First-principles data

Crystal & Space group & System & Method & Remark & Defect formation energy [eV] \\
\hline
orthorhombic CsPS$_{3}$ & Immm & neutral vacancy on the Cs sublattice, 40-atom supercell, referenced to the pure elements & DFT-HSE06 & doubtful: it includes the strain energy of another functional's geometry & 4.70 \\
tetragonal MgVRu$_{2}$ & P4/mmm & neutral vacancy on the vanadium sublattice, 32-atom supercell, referenced to the pure elements & DFT-HSE06 & doubtful: it includes the strain energy of another functional's geometry & 5.53 \\
cubic PtSbS & P2$_{1}$3 & neutral vacancy on the Pt sublattice, 24-atom supercell, referenced to the pure elements & DFT-PBEsol & - & 0.86 \\
cubic W$_{3}$Mo & Fm$\bar{3}$m & neutral vacancy on the W sublattice (next to 4 Mo and 4 W), supercell size: 32 atoms, chemical potential limit: Mo-rich & DFT-HSE06 & doubtful: it includes the strain energy of another functional's geometry & 4.05 \\
NbW2 & P-3m1 & neutral W vacancy (next to 3 Nb and 5 W), 36-atom cell, Nb-rich & DFT-HSE06 & doubtful: it includes the strain energy of another functional's geometry & 4.61 \\
monoclinic Ga$_{3}$Al$_{5}$PAs$_{7}$ & Pm & neutral interstitial Ga, 32-atom supercell, referenced to the pure elements & DFT-HSE06 & doubtful: it includes the strain energy of another functional's geometry & 3.55 \\
rhombohedral Si$_{7}$CGe$_{6}$ & R3 & neutral interstitial F, 28-atom supercell, referenced to the pure elements & PBEsol+D3 & doubtful: it includes the strain energy of another functional's geometry & -1.83 \\
trigonal Ni$_{2}$Cu$_{7}$ & P$\bar{3}$1m & neutral vacancy on the Ni sublattice, supercell size: 27 atoms, chemical potential limit: Ni-rich & SevenNet-l3i5 (machine-learned potential) & - & 1.02 \\
RbAsO2 & Pbcm & neutral As vacancy, 32-atom cell, from the pure elements & DFT-PBEsol & - & 5.83 \\
orthorhombic Pb$_{4}$CdS$_{5}$ & Immm & neutral antisite Pb on the S sublattice (site 1 of 3), 30-atom supercell, referenced to the pure elements & MS0 & doubtful: it includes the strain energy of another functional's geometry & 3.13 \\
tetragonal Sr$_{2}$CaAg$_{2}$ & P4/mbm & neutral interstitial Ag, 30-atom supercell, referenced to the pure elements & r²SCAN+D4 & - & 0.55 \\
RhPd8 & I4/mmm & neutral Rh-on-Pd antisite (next to 10 Pd and 2 Rh), 27-atom cell, Rh-rich & DFT-r2SCAN & - & 0.30 \\
trigonal Ac$_{2}$NOCl & P3m1 & neutral vacancy on the Ac sublattice (next to 1 N and 3 O), 30-atom supercell, referenced to the pure elements & SevenNet-l3i5 (machine-learned potential) & - & 7.26 \\
trigonal Zr$_{3}$PtCu$_{2}$Al$_{3}$ & P31m & neutral vacancy on the Cu sublattice, 27-atom supercell, referenced to the pure elements & DFT-PBEsol & - & 2.13 \\
PdNb2S6 & C2/m & neutral H interstitial, 27-atom cell, from the pure elements & PET-OMat-S (machine-learned potential) & doubtful: it includes the strain energy of another functional's geometry & -0.08 \\
tetragonal CdZnTe$_{2}$ & P$\bar{4}$m2 & neutral antisite Cd on the Te sublattice (next to 4 Cd), 32-atom supercell, referenced to the pure elements & r²SCAN+D3(BJ) & doubtful & 3.28 \\
TiSnS$_{3}$Se & - & neutral vacancy on the Se sublattice (next to 2 Sn and 1 Ti) in a sheet, 36-atom supercell, referenced to the pure elements & r²SCAN+rVV10 & doubtful: it includes the strain energy of another functional's geometry & 1.35 \\
tetragonal Mg$_{4}$In$_{2}$N & I4$_{1}$/amd & neutral vacancy on the N sublattice, 28-atom supercell, referenced to the pure elements & SevenNet-l3i5 (machine-learned potential) & - & 2.03 \\
monoclinic CdZn$_{3}$S$_{2}$Se$_{2}$ & Pm & neutral antisite Zn on the Cd sublattice, 32-atom supercell, referenced to the pure elements & DFT-r2SCAN & - & -0.23 \\
monoclinic Y$_{6}$ZnSe$_{5}$ & C2/m & neutral vacancy on the Y sublattice (site 1 of 2), 36-atom supercell, referenced to the pure elements & DFT-PBEsol & - & 2.14 \\
monoclinic ZrTi$_{3}$V$_{2}$Si$_{6}$ & Pm & neutral vacancy on the Si sublattice (next to 4 Si and 8 Ti), 24-atom supercell, referenced to the pure elements & DFT-PBEsol & - & 2.09 \\
rhombohedral La$_{8}$Bi$_{4}$SbTe$_{3}$ & R$\bar{3}$m & neutral vacancy on the Bi sublattice (site 2 of 2), 32-atom supercell, referenced to the pure elements & r²SCAN+D4+SOC & doubtful: it includes the strain energy of another functional's geometry & 3.81 \\
orthorhombic LaAuOS & Cmme & neutral antisite La on the Au sublattice, 32-atom supercell, referenced to the pure elements & DFT-PBEsol & - & -1.46 \\
rhombohedral In$_{4}$Al$_{3}$P$_{7}$ & R3m & neutral interstitial Al, 42-atom supercell, referenced to the pure elements & DFT-HSE06 & doubtful: it includes the strain energy of another functional's geometry & 3.61 \\